{"formula": "BrMo₃S₃", "sg": "R3̄", "case": "r2SCAN structure", "xc": "DFT (r2SCAN)", "product ρλ of resistivity and mean free path (constant mean free path, along a) [×10⁻¹⁶ Ω m²]": 36.3, "product ρλ of resistivity and mean free path (constant mean free path, along c) [×10⁻¹⁶ Ω m²]": 39.3, "product ρλ of resistivity and mean free path (constant mean free path, from the conductivity's mean over directions) [×10⁻¹⁶ Ω m²]": 37.2}
{"formula": "L12 Pt3Ga", "sg": "Pm-3m", "case": "r2SCAN structure", "xc": "hybrid DFT (HSE06)", "remark": "the lattice has imaginary phonons at 295 K in one or more functionals", "product ρλ of resistivity and mean free path (constant mean free path) [×10⁻¹⁶ Ω m²]": 11.5}
{"formula": "CaGe₂Ni₂", "sg": "I4/mmm", "case": "r2SCAN structure", "xc": "hybrid DFT (HSE06)", "product ρλ of resistivity and mean free path (constant mean free path, along a) [×10⁻¹⁶ Ω m²]": 9.13, "product ρλ of resistivity and mean free path (constant mean free path, along c) [×10⁻¹⁶ Ω m²]": 11.0, "product ρλ of resistivity and mean free path (constant mean free path, from the conductivity's mean over directions) [×10⁻¹⁶ Ω m²]": 9.67}
{"formula": "Nb4CoSi", "sg": "P4/mcc", "case": "r2SCAN structure", "xc": "DFT (r2SCAN)", "product ρλ of resistivity and mean free path (constant mean free path, along a) [×10⁻¹⁶ Ω m²]": 18.3, "product ρλ of resistivity and mean free path (constant mean free path, along c) [×10⁻¹⁶ Ω m²]": 13.2, "product ρλ of resistivity and mean free path (constant mean free path, from the conductivity's mean over directions) [×10⁻¹⁶ Ω m²]": 16.3}
{"formula": "B19 MoRh", "xc": "DFT-PBEsol", "remark": "not checked against measurements; the lattice has imaginary phonons at 295 K in one or more functionals", "product ρλ of resistivity and mean free path (constant mean free path, along a) [×10⁻¹⁶ Ω m²]": 6.48, "product ρλ of resistivity and mean free path (constant mean free path, along b) [×10⁻¹⁶ Ω m²]": 5.29, "product ρλ of resistivity and mean free path (constant mean free path, along c) [×10⁻¹⁶ Ω m²]": 7.57, "product ρλ of resistivity and mean free path (constant mean free path, averaged over directions) [×10⁻¹⁶ Ω m²]": 6.31}
{"formula": "B₂Rh₅Sc₃", "sg": "P4/mbm", "case": "r2SCAN structure", "xc": "hybrid DFT (HSE06)", "product ρλ of resistivity and mean free path (constant mean free path, along a) [×10⁻¹⁶ Ω m²]": 32.6, "product ρλ of resistivity and mean free path (constant mean free path, along c) [×10⁻¹⁶ Ω m²]": 11.5, "product ρλ of resistivity and mean free path (constant mean free path, from the conductivity's mean over directions) [×10⁻¹⁶ Ω m²]": 20.3}
{"formula": "AgAlLi₂", "sg": "F4̄3m", "case": "r2SCAN structure", "xc": "LAK", "product ρλ of resistivity and mean free path (constant mean free path) [×10⁻¹⁶ Ω m²]": 8.85}
{"formula": "Ge₂W", "sg": "Pnma", "case": "r2SCAN structure, axes b < a < c", "xc": "hybrid DFT (HSE06)", "product ρλ of resistivity and mean free path (constant mean free path, along a) [×10⁻¹⁶ Ω m²]": 110, "product ρλ of resistivity and mean free path (constant mean free path, along b) [×10⁻¹⁶ Ω m²]": 81.5, "product ρλ of resistivity and mean free path (constant mean free path, along c) [×10⁻¹⁶ Ω m²]": 103, "product ρλ of resistivity and mean free path (constant mean free path, from the conductivity's mean over directions) [×10⁻¹⁶ Ω m²]": 96.6}
{"formula": "BLaNi₄", "sg": "P6/mmm", "case": "r2SCAN structure", "xc": "r2SCAN+SOC", "product ρλ of resistivity and mean free path (constant mean free path, along a) [×10⁻¹⁶ Ω m²]": 30.7, "product ρλ of resistivity and mean free path (constant mean free path, along c) [×10⁻¹⁶ Ω m²]": 8.82, "product ρλ of resistivity and mean free path (constant mean free path, from the conductivity's mean over directions) [×10⁻¹⁶ Ω m²]": 16.8}
{"formula": "B20 AlPd", "xc": "LAK", "remark": "not checked against measurements", "product ρλ of resistivity and mean free path (constant mean free path) [×10⁻¹⁶ Ω m²]": 18.1}
{"formula": "Ca₂GaPd₂", "sg": "C2/c", "case": "r2SCAN structure, axes b < c < a", "xc": "LAK", "product ρλ of resistivity and mean free path (constant mean free path, from the conductivity's mean over directions) [×10⁻¹⁶ Ω m²]": 34.4}
{"formula": "YCu2Ge2", "sg": "I4/mmm", "case": "r2SCAN structure", "xc": "DFT-PBEsol", "product ρλ of resistivity and mean free path (constant mean free path, along a) [×10⁻¹⁶ Ω m²]": 17.9, "product ρλ of resistivity and mean free path (constant mean free path, along c) [×10⁻¹⁶ Ω m²]": 15.2, "product ρλ of resistivity and mean free path (constant mean free path, from the conductivity's mean over directions) [×10⁻¹⁶ Ω m²]": 16.9}
{"formula": "IrTa", "sg": "Pmma", "case": "r2SCAN structure, axes b < c < a", "xc": "DFT-PBEsol", "product ρλ of resistivity and mean free path (constant mean free path, along a) [×10⁻¹⁶ Ω m²]": 11.4, "product ρλ of resistivity and mean free path (constant mean free path, along b) [×10⁻¹⁶ Ω m²]": 6.58, "product ρλ of resistivity and mean free path (constant mean free path, along c) [×10⁻¹⁶ Ω m²]": 9.76, "product ρλ of resistivity and mean free path (constant mean free path, from the conductivity's mean over directions) [×10⁻¹⁶ Ω m²]": 8.77}
{"formula": "Ag₂Sc", "sg": "I4/mmm", "case": "r2SCAN structure", "xc": "r2SCAN+SOC", "product ρλ of resistivity and mean free path (constant mean free path, along a) [×10⁻¹⁶ Ω m²]": 16.0, "product ρλ of resistivity and mean free path (constant mean free path, along c) [×10⁻¹⁶ Ω m²]": 17.5, "product ρλ of resistivity and mean free path (constant mean free path, from the conductivity's mean over directions) [×10⁻¹⁶ Ω m²]": 16.5}
{"formula": "Nb5GaSn2", "sg": "I4/mcm", "case": "r2SCAN structure", "xc": "DFT-PBEsol", "product ρλ of resistivity and mean free path (constant mean free path, along a) [×10⁻¹⁶ Ω m²]": 27.3, "product ρλ of resistivity and mean free path (constant mean free path, along c) [×10⁻¹⁶ Ω m²]": 15.4, "product ρλ of resistivity and mean free path (constant mean free path, from the conductivity's mean over directions) [×10⁻¹⁶ Ω m²]": 21.7}
{"formula": "V3S", "sg": "I-42m", "case": "r2SCAN structure", "xc": "DFT (r2SCAN)", "product ρλ of resistivity and mean free path (constant mean free path, along a) [×10⁻¹⁶ Ω m²]": 26.0, "product ρλ of resistivity and mean free path (constant mean free path, along c) [×10⁻¹⁶ Ω m²]": 15.5, "product ρλ of resistivity and mean free path (constant mean free path, from the conductivity's mean over directions) [×10⁻¹⁶ Ω m²]": 21.2}
{"formula": "B19 IrW", "sg": "Pmma", "case": "r2SCAN structure, axes b < a < c", "xc": "DFT-PBEsol", "product ρλ of resistivity and mean free path (constant mean free path, along a) [×10⁻¹⁶ Ω m²]": 6.86, "product ρλ of resistivity and mean free path (constant mean free path, along b) [×10⁻¹⁶ Ω m²]": 6.87, "product ρλ of resistivity and mean free path (constant mean free path, along c) [×10⁻¹⁶ Ω m²]": 9.27, "product ρλ of resistivity and mean free path (constant mean free path, from the conductivity's mean over directions) [×10⁻¹⁶ Ω m²]": 7.51}
{"formula": "CdPd3O4", "sg": "Pm-3n", "case": "r2SCAN structure", "xc": "r2SCAN+SOC", "remark": "it has a gap, or nearly one, in some functional, so may be no metal", "product ρλ of resistivity and mean free path (constant mean free path) [×10⁻¹⁶ Ω m²]": 127}
{"formula": "AlB2-type B₂Sc", "xc": "RPBE", "remark": "not checked against measurements", "product ρλ of resistivity and mean free path (constant mean free path, along a) [×10⁻¹⁶ Ω m²]": 9.68, "product ρλ of resistivity and mean free path (constant mean free path, along c) [×10⁻¹⁶ Ω m²]": 11.5, "product ρλ of resistivity and mean free path (constant mean free path, averaged over directions) [×10⁻¹⁶ Ω m²]": 10.2}
{"formula": "Al₂Si₂Sr₃", "sg": "Immm", "case": "r2SCAN structure, axes a < b < c", "xc": "DFT (r2SCAN)", "product ρλ of resistivity and mean free path (constant mean free path, along a) [×10⁻¹⁶ Ω m²]": 24.4, "product ρλ of resistivity and mean free path (constant mean free path, along b) [×10⁻¹⁶ Ω m²]": 38.6, "product ρλ of resistivity and mean free path (constant mean free path, along c) [×10⁻¹⁶ Ω m²]": 440, "product ρλ of resistivity and mean free path (constant mean free path, from the conductivity's mean over directions) [×10⁻¹⁶ Ω m²]": 43.4}
{"formula": "BiCaCu", "sg": "P6₃/mmc", "case": "r2SCAN structure", "xc": "DFT (r2SCAN)", "remark": "without dispersion, so weakly bound layers or chains may lie too far apart; its Fermi surface is small, so slight doping could change this greatly; it has a gap, or nearly one, in some functional, so may be no metal", "product ρλ of resistivity and mean free path (constant mean free path, along a) [×10⁻¹⁶ Ω m²]": 451, "product ρλ of resistivity and mean free path (constant mean free path, along c) [×10⁻¹⁶ Ω m²]": 1650, "product ρλ of resistivity and mean free path (constant mean free path, from the conductivity's mean over directions) [×10⁻¹⁶ Ω m²]": 595}
{"formula": "LuMo₆S₈", "sg": "R3̄", "case": "r2SCAN structure", "xc": "hybrid DFT (HSE06)", "product ρλ of resistivity and mean free path (constant mean free path, along a) [×10⁻¹⁶ Ω m²]": 111, "product ρλ of resistivity and mean free path (constant mean free path, along c) [×10⁻¹⁶ Ω m²]": 22.1, "product ρλ of resistivity and mean free path (constant mean free path, from the conductivity's mean over directions) [×10⁻¹⁶ Ω m²]": 47.4}
{"formula": "NiPTa", "sg": "Pnma", "case": "r2SCAN structure, axes b < a < c", "xc": "DFT-PBEsol", "product ρλ of resistivity and mean free path (constant mean free path, along a) [×10⁻¹⁶ Ω m²]": 39.6, "product ρλ of resistivity and mean free path (constant mean free path, along b) [×10⁻¹⁶ Ω m²]": 42.6, "product ρλ of resistivity and mean free path (constant mean free path, along c) [×10⁻¹⁶ Ω m²]": 38.8, "product ρλ of resistivity and mean free path (constant mean free path, from the conductivity's mean over directions) [×10⁻¹⁶ Ω m²]": 40.3}
{"formula": "Ba2Bi", "sg": "I4/mmm", "case": "r2SCAN structure", "xc": "LAK", "remark": "without dispersion, so weakly bound layers or chains may lie too far apart", "product ρλ of resistivity and mean free path (constant mean free path, along a) [×10⁻¹⁶ Ω m²]": 39.6, "product ρλ of resistivity and mean free path (constant mean free path, along c) [×10⁻¹⁶ Ω m²]": 732, "product ρλ of resistivity and mean free path (constant mean free path, from the conductivity's mean over directions) [×10⁻¹⁶ Ω m²]": 57.9}